{"formula": "trigonal ordered MgS0.5Se0.5(11-20) surface", "sg": "No. 156", "case": "10.3 Å film", "xc": "DFT-PBE", "E_vac − E_VBM [eV]": 6.2}
{"formula": "TaMoN2", "sg": "P3m1", "xc": "DFT-PBEsol", "mean density of states in a window of roughly ±0.4 eV centred on EF [states/eV per atom]": 0.321}
{"formula": "VF2", "sg": "P42/mnm", "case": "(001) surface, 6.5 Å film", "xc": "PW91", "calculated electronic band gap [eV]": 0.0}
{"formula": "Al5GaN6", "sg": "P31m", "case": "C substituting for N (site 2 of 3), 5.56% C", "xc": "DFT-PBEsol", "calculated largest eigenvalue gap in the neighborhood of the Fermi level [eV]": 2.805, "calculated occupied-unoccupied gap [eV]": 0.168}
{"formula": "rhombohedral InGa3Al2N6", "sg": "No. 146", "xc": "HSE06@PBE", "calculated largest eigenvalue gap in the neighborhood of the Fermi level [eV]": 3.224, "calculated occupied-unoccupied gap [eV]": 3.224}
{"formula": "rhombohedral Al2CS", "sg": "No. 160", "case": "point defect Ge_Al (3-fold site), 25% Ge", "xc": "DFT-PBE", "lattice parameter a [angstrom]": 3.430, "length of lattice vector c [angstrom]": 19.64, "mean distance between the dopant and its 3 nearest neighbours [angstrom]": 2.061, "relative change in volume per atom [%]": 6.150}
{"formula": "orthorhombic La3Sc(100) surface", "sg": "No. 44", "case": "3.6 Å film", "xc": "r2SCAN+D3(BJ)-ATM", "remark": "doubtful: it includes the strain energy of another functional's geometry", "E_surf [J/m2]": 1.0}
{"formula": "KMgAs", "sg": "P4/nmm", "xc": "DFT-PBE", "mean atomic volume [A^3/atom]": 27}
{"formula": "monoclinic NbCoTe2", "sg": "No. 14", "case": "two-dimensional crystal, 2 layers", "xc": "DFT-r2SCAN", "E_vac − EF [eV]": 4.5}
{"formula": "TiSe2", "case": "neutral point defect v_Se in a sheet, 36-atom cell", "xc": "DFT-PBE", "E_vac − EF [eV]": 5.2}
{"formula": "monoclinic ordered Sn0.25Si0.25Ge0.5", "sg": "No. 6", "case": "neutral point defect v_Sn (site 1 of 3), 24-atom cell", "xc": "DFT-r2SCAN", "mean density of states in a window of roughly ±0.4 eV centred on EF [states/eV per atom]": 0.204}
{"formula": "diamond cubic Si(111) surface", "sg": "No. 227", "case": "18.9 Å film, hydrogen-capped", "xc": "HSE06@PBE", "E_vac − E_VBM [eV]": 5.0}
{"formula": "BiSbSeTe2", "case": "neutral point defect Sb_Bi in a sheet, 35-atom cell", "xc": "SCAN", "calculated largest eigenvalue gap in the neighborhood of the Fermi level [eV]": 0.782, "calculated occupied-unoccupied gap [eV]": 0.782}
{"formula": "TiSi2C3", "sg": "P63mc", "xc": "PET-OMat-S (machine-learned potential)", "formation energy from the elements [eV/atom]": -0.1}
{"formula": "MoPt2-type VPt2(001) surface", "sg": "No. 71", "case": "8.4 Å film", "xc": "DFT-PBEsol", "mean density of states in a window of roughly ±0.2 eV centred on EF [states/eV per atom]": 1.284}
{"formula": "hexagonal BaSi2", "sg": "No. 191", "case": "point defect Ge_Si, 1 in 24", "xc": "DFT-PBE", "remark": "doubtful: the cells may differ in a second way, such as a distortion that only some of them made, so their differences needn't come from the stated change", "mean density of states in a window of roughly ±0.4 eV centred on EF [states/eV per atom]": 0.513}
{"formula": "hexagonal La3AgGeS7", "sg": "No. 173", "case": "neutral point defect v_S (site 3 of 3), 24-atom cell, from the pure elements", "xc": "DFT-PBE", "formation energy [eV]": 1.6}
{"formula": "PbSiCS", "sg": "R3m", "xc": "PET-MAD-S 1.6+D3(BJ) (machine-learned potential)", "lowest ω_opt(Γ) (< 0 if imaginary) [cm^-1]": 86.71}
{"formula": "trigonal VSiC2", "sg": "No. 156", "case": "neutral point defect Va_V (site 1 of 2), 32-atom cell", "xc": "DFT-PBEsol", "spin polarisation in the vicinity of the Fermi level [%]": 2.16, "net spin magnetization integrated over the cell [Bohr magnetons]": 0.145, "largest local spin magnetic moment μ_spin [Bohr magnetons]": 0.025}
{"formula": "trigonal HfSSe", "sg": "No. 156", "case": "two-dimensional crystal, 5 layers", "xc": "DFT (LDA)", "calculated lowest direct band-gap energy E_dir [eV]": 1.337}
{"formula": "triclinic Ga10AlInP10As2", "sg": "No. 1", "case": "neutral point defect As_i, 24-atom cell, from the pure elements", "xc": "DFT-PBE", "remark": "doubtful: it includes the strain energy of another functional's geometry", "formation energy [eV]": 2.9}
{"formula": "rhombohedral ordered Sn0.2Si0.8C", "sg": "No. 160", "case": "point defect N_C (site 3 of 5), 5% N", "xc": "DFT-PBEsol", "lattice parameter a [angstrom]": 3.173, "length of lattice vector c [angstrom]": 38.99, "mean distance between the dopant and its 4 nearest neighbours [angstrom]": 1.950, "relative change in volume per atom [%]": -0.585}
{"formula": "rhombohedral GaAlSbBi", "sg": "No. 160", "case": "point defect Si_Sb, 1 in 7", "xc": "DFT (LDA)", "remark": "doubtful", "ΔE_sub [eV]": 0.7}
{"formula": "Y2TaNbO8", "sg": "C2", "case": "neutral O vacancy (site 1 of 4), 24-atom cell", "xc": "DFT-PBEsol", "calculated largest eigenvalue gap in the neighborhood of the Fermi level [eV]": 2.479, "calculated occupied-unoccupied gap [eV]": 0.968}